Computed values

| compound | system | method | remark | result |
|---|---|---|---|---|
| one Cu atom on free-standing pristine monolayer 1H-WS2 | - | HSE06+rVV10 on r²SCAN+rVV10 geometries | the same calculation in r2SCAN+rVV10 missed its lab check | −ΔE$_{ads}$ at the most stable site, relative to the free atom 0.96 eV; energy at the penetration transition state, referenced to the free atom 3.66 eV |
| dissociation of TiF$_{2}$(NH$_{2}$) into TiF(NH$_{2}$) and F in the gas phase | - | B2GP-PLYP-D3(BJ)//ωB97X-D3(BJ) | not checked against measurements | ΔE$_{diss}$(0 K) 6.48 eV |
| wurtzite GaN with Sc on 16.7% of the cation sites | (0001) film at -2% biaxial strain, one quasi-random Ga40Sc8N48 cell | PBEsol | not checked against measurements | c-axis longitudinal speed of sound under open-circuit conditions 7.74 km s⁻¹ |
| amorphous HfAl2O5 | reaction Al-O + H2O → Al-OH + H-O of one molecule with one Al-O bond, at one 1.71 Å bond picked for a low transition state, with the attacked Al bonded to 4 O, and the leaving O to 2 Al and 1 Hf at angles of 123° and 128° to the bond | r²SCAN+rVV10 | barely checked against measurements; a learned potential made the glass; other bonds change too; probably about 0.2 eV too low, to judge by coupled cluster on molecules; the search is unsure in glasses with a metal; the attacked bond doesn't fully break | ΔE‡ (relative to the separated gas molecule and glass) 0.04 eV; activation energy E$_{a}$ from the lowest-energy pre-reaction state at the bond 0.52 eV |
| water attack on a Si(OH)$_{3}$-CH(SiH$_{3}$)$_{2}$ cluster representing SiC or SiCO with Si–C bond rupture in aqueous medium | 3 additional explicit water molecules, pure water, associative mechanism | ωB97M-V/C-PCM//B3LYP-D4 | this method missed its lab check; in ωB97M-V/SMD it lies below a neighboring minimum, so is no barrier from that side | G$_{rel}$ of the 1st TS (Si–O formation with 2-fold H transfer, 25 °C, separated reactants as reference) 107.2 kJ mol⁻¹ |
| gas-phase dissociation NiCpF → NiCp + F | - | ωB97M-V//ωB97X-D3(BJ) | not checked against measurements | ΔE$_{diss}$(0 K) 5.11 eV |
| ligand-exchange pathway from AlH(CH$_{3}$)$_{2}$ + SiH$_{2}$I$_{2}$ to AlH(CH$_{3}$)I + SiH$_{2}$ICH$_{3}$ in the gas phase | - | CCSD(T)//ωB97X-D3(BJ) | not checked against measurements; its basis overbinds saddles with such heavy atoms, so the barrier is probably too low | Δ‡H at 298 K (singlet PES, referenced to separated reactants) 76.2 kJ mol⁻¹ |
| a 5-atom Mn cluster on Ru(0001) | unreacted with the surface | PBEsol | the same calculation in r2SCAN+rVV10 missed its lab check | energy of the heaped or upright form less the flat-lying form 1.43 eV |
| 3C-silicon carbide | Al$_{\mathrm{C}}$, Δμ$_{i}$ = 0 for all elements, relative to the elemental phases | r²SCAN with HSE06 band edges | not checked against measurements | midgap formation energy 7.48 eV; equilibrium charge state for a mid-gap Fermi level 1 e |
| hydroxylated α-cristobalite SiO$_{2}$(101) (single silanols, 4.9 OH/nm²) | C atom (in C9H17HfN2O3; bonded to H and 2 C; C-C 1.34 to 1.48 Å) of the adsorbed product of the step O-Hf(C5H5)(NMe2)2* + O3 → O-Hf(NMe2)2(C5H5O3)* (earlier: HfCp(NMe2)3 binds at O-H and loses NMe2 as HNMe2), coverage 0.61 × 10¹⁴ cm⁻² | PBEsol ΔSCF on r²SCAN+rVV10 geometries | its lab check passed, but had no case like this; the product may have lower forms | BE(C 1s) relative to E$_{vac}$ of the surface prior to adsorption (single-line experimental calibration) 290.06 eV |
| NH$_{2}$/NH-terminated β-Si$_{3}$N$_{4}$(0001) (6.0 NH$_{2}$ nm⁻², 6.0 NH nm⁻²) | reaction N-SiH2(NEt2)* + NH3 → N-SiH2(NH2)* + HNEt2 (co-reactant's ligand exchange; following N-H* + SiH2(NEt2)2 → N-SiH2(NEt2)* + HNEt2; the grafted Si is bonded to one NH of the surface), A = 1.50 nm² per surface cell | rev-vdW-DF2//r²SCAN+rVV10 | r2SCAN+rVV10 missed its lab check on barriers | ΔE‡ (from the adsorbed state) 1.31 eV; transition-state energy relative to the separated reactants 1.06 eV; E$_{b}$,rev referenced to the adsorbed products 1.26 eV; overall barrier height, largest energy difference between any state and a later, higher one, counting desorption 1.31 eV |
| dissociation of adsorbed CH into adsorbed C and H atoms on the Hf/N-terminated HfN(100) surface | - | harmonic transition-state theory on rev-vdW-DF2 | this method missed its lab check on barriers; the program warned about an electronic state | log10(k$_{f}$/s⁻¹) at 200 °C 1.9; log10(k$_{f}$/s⁻¹) at 300 °C 3.9; log10(k$_{f}$/s⁻¹) at 400 °C 5.4; log10 of the backward rate constant in site⁻¹ s⁻¹ at 300 °C and unit coverages 4.1 |
| amorphous multicomponent oxide with In, Ga and Zn cations in a mole ratio of 2:1:1 | O atom (neighbours Zn at 1.89 Å (which has 3 O), Zn at 2.00 Å (4 O), In at 2.11 Å (5 O), In at 2.26 Å (6 O); 2.7 Å from the defect) at an O vacancy holding one H (charge +1; as H on metal; the missing O was bonded to 2 In and 2 Zn; nearest metals Zn at 2.0 Å, In at 2.2 Å, In at 2.2 Å, Zn at 2.5 Å and Zn at 3.5 Å) | HSE06 ΔSCF on r²SCAN geometries | not checked against measurements; a learned potential made the glass; without the cell's charged background, about 0.2 eV higher per unit of positive charge | XPS chemical shift ΔE$_{b}$ of the O 1s level relative to its mean in the defect-free film 0.77 eV |
| Si(111) slab with every first-layer Si terminated by a single OH | - | r²SCAN ΔSCF on r²SCAN+rVV10 geometries | an idealized termination | Si 2p3/2 binding energy (interior line, about 5 Å deep, referenced to the vacuum level, calibrated to one measured line) 103.62 eV |
| clean, distorted cubic TaN(100) surface | Cl atom (bonded to Ta of the surface) of reacted SiMe3Cl (split into C3H9Si (on Ta) and Cl (on Ta)), coverage 0.65 × 10¹⁴ cm⁻² | r²SCAN on r²SCAN+rVV10 geometries | the thin slab distorts; the surface is metastable, as it has a lower form; other products may be lower | Cl Bader charge (ground state) -0.67 e; net Bader charge of the core-ionized chlorine atom, core-hole charge included -0.01 e; Bader electron gain ΔN of the adsorbate in response to core ionization (overestimates the transferred charge) 0.41 |
| HF$_{2}$⁻-mediated V–O bond scission in the V$_{2}$O$_{5}$ model cluster VO(OH)$_{2}$-OVO(OH)$_{2}$ in water | 3 added explicit waters, c(etchant) = 1 mol/L, via initial addition of the new group to the metal | r²SCAN-D4/SMD//B3LYP-D4 | this method missed its lab check; the change with temperature is unreliable; the metal has fewer neighbors than in many solids, so may react far more easily than its film; the metal may hold too few waters; ωB97M-V's barriers on metals are below measured ones; forms with a further bridge, which can be much lower, were left out | log10 of the Eyring rate constant per bond (s⁻¹) at 80 °C and 1 M etchant 8.5 |
| reaction Ni(NO)* → Ni* + NO* on Ni-terminated δ-Ni2Si(100) (axes b < a < c) | - | r²SCAN+rVV10//rev-vdW-DF2 | the same calculation in rev-vdW-DF2 missed its lab check; an earlier saddle may be higher | transition-state energy relative to the adsorbed reactant 0.40 eV |
| amorphous multicomponent oxide with In, Ga and Zn cations in a mole ratio of 3:1:1 | O atom (bonded to 2 In and 2 Ga; 2.71 Å from the defect) at an O vacancy holding one H (charge +1; as H on metal; the missing O was bonded to 3 In and 1 Ga; nearest metals Ga at 2.0 Å, In at 2.3 Å, In at 2.4 Å, In at 2.5 Å and In at 2.9 Å) | LAK on r²SCAN geometries | such values missed their lab check; a learned potential made the glass | NQCC C_Q for ¹⁷O 3.19 MHz |
| gas-phase dissociation tBuNHNH2 → tBu + N2H3 | parent molecule: tert-butylhydrazine | B2GP-PLYP-D3(BJ)//ωB97X-D3(BJ) | not checked against measurements | ΔE$_{diss}$(0 K) 2.64 eV |
| amorphous Al$_{2}$O$_{3}$ surface with an OH density of 7.2 nm⁻² | tricarbonyl(cycloheptatriene)molybdenum adsorbed on a full inhibitor layer of aniline (bound by aniline + OH* → C6H6N* + H2O; 4.5 per nm²), A = 1.11 nm² per cell | r²SCAN+rVV10 | one patch of a glass that a learned potential made; the slab has a lower form | shortest distance from the molecule's Mo to an inhibitor's H 3.24 Å; z(Mo, precursor) − z(top heavy atom, undisturbed layer) 3.3 Å; Q$_{Bader}$(adsorbate) -0.01 e |
| reaction 2 PtF6(g) + SiH2I2(g) → Pt2Si(s) + 6 F2(g) + H2(g) + I2(g) | - | rev-vdW-DF2 | this method missed its lab check, putting depositions too far uphill | electronic energy change of the reaction, ΔE 14.50 eV; Δ$_{r}$G at 200 °C, p$_{i}$ = 1 bar for every gas 11.23 eV; Δ$_{r}$G at 300 °C, p$_{i}$ = 1 bar for every gas 10.59 eV; Δ$_{r}$G at 400 °C, p$_{i}$ = 1 bar for every gas 9.96 eV |
| gas-phase reaction In(Me-amd) + H2O → In(OH) + HMe-amd | Me-amd: N,N'-dimethylacetamidinato | transition-state theory on r²SCAN-D4//PBE0-D3(BJ) | not checked against measurements; the saddle lies below the separated products; the reactants first form a complex; the barrier from the reactants' complex may be much higher | log10(k$_{obs}$/s⁻¹) under pseudo-first-order conditions, 100 Pa co-reactant, 200 °C 5.2; log10(k$_{obs}$/s⁻¹) under pseudo-first-order conditions, 100 Pa co-reactant, 300 °C 4.6; log10(k$_{obs}$/s⁻¹) under pseudo-first-order conditions, 100 Pa co-reactant, 400 °C 4.3 |
| polar orthorhombic Pca2₁ HfO$_{2}$ with Al on an Hf site paired with a vacant O site at the 180° domain wall on (010) | X$_{2}$^- mode changes sign across the DW, polar layers unshifted (locally Pbca), q = +1, pair at (0, 0, 0) and (-0.25, -0.25, -0.25) in the nonpolar reference cell, O_3c site, 1 pair/53 Å² of DW | r²SCAN on r²SCAN+rVV10 geometries | not checked against measurements; the defect partly reverses its neighbours; the defect changes its form as the wall passes; a layer can be half reversed, so the wall's places are only nominal; uncorrected for its images' field, which can attract the wall | E$_{b}$ to the domain wall (positive if attractive) -0.069 eV |
| gaseous PbCl⁻ | triplet, anion of: lead monochloride | ωB97X-D3(BJ) | - | Pb partial atomic charge (Hirshfeld) -0.50 e; Cl partial atomic charge (Hirshfeld) -0.50 e; Pb Hirshfeld spin population 1.91; Cl Hirshfeld spin population 0.09 |